Cu_Ta in a-Ru37Ta37N26, mean across local environments, one per site; DFT (r2SCAN) (remark: not checked against measurements; a learned potential made the glass; only 2 sites gave a value); substitution energy relative to bulk Cu and bulk Ta: 2.28 eV
gas-phase dissociation ZnCl(hfac) → Zn(hfac) + Cl, hfac: hexafluoroacetylacetonato; PBE0-D3(BJ)//ωB97X-D3(BJ) (remark: not checked against measurements); BDE at 0 K: 4.39 eV